First-principles data

Formula	Symmetry	System	Functional	Result
NaSbO2	C2/c	-	an independent-particle absorption spectrum (r2SCAN+rVV10, shifted to HSE06's gap)	birefringence at 589 nm 0.285; refractive index at 589 nm 2.19; calculated height of the onset of absorption above the band gap 0.41 eV
HgHfF6	I4/m	gap: own, wavelength: 589, thickness: 500	DFT-r2SCAN	birefringence at 589 nm 0.000; Abbe number 39.7
LiBaSb	P63/mmc	-	an independent-particle absorption spectrum (r2SCAN+rVV10, shifted to HSE06's gap)	birefringence at 589 nm 0.309; refractive index at 589 nm 3.94; calculated height of the onset of absorption above the band gap 0.23 eV
SnWO$_{4}$	P2/c	-	an independent-particle absorption spectrum (r2SCAN, shifted to HSE06's gap)	birefringence at 589 nm 0.271; refractive index at 589 nm 2.32; calculated height of the onset of absorption above the band gap 0.07 eV